r2SCAN+rVV10 run on orthorhombic Ti3B4(001)/β-Ta2N(10-10) finished: work of separation = 3.47 J/m², shortest distance across = 2.13 Å, contact potential = -0.668 eV
r2SCAN with HSE06 band edges run on Lu on an AlSb(110) substrate (remark: this method failed a lab check: a barrier's change between two contacts on one III–V crystal; this method failed a lab check: a barrier's change between two nitrides or other such compounds on Si or Ge) finished: electron barrier = 0.667 eV, hole barrier = 0.904 eV
HSE06 with r2SCAN's spin-orbit shift run on 1L-phosphorene/1L-WS2 finished: calculated lower sheet's gap = 2.04 eV, calculated upper sheet's gap = 1.55 eV
r2SCAN+rVV10 with HSE06 band edges run on Fm-3m Pt(100) on Fdd2 Ba3P4(010) (remark: this method failed a lab check: a barrier's change between two metals on one substrate) finished: electron barrier = 0.644 eV, hole barrier = 0.426 eV